Calculated properties

1. low-density amorphous InGaZnO4 (5.24 g/cm³), O atom (bonded to 2 In and 1 Ga at 1.83 to 2.21 Å), defect-free, quenched sample 7: LAK on r2SCAN geometries (remark: such values missed their lab check; a learned potential made the glass) ¹⁷O quadrupolar coupling constant C_Q 5.13 MHz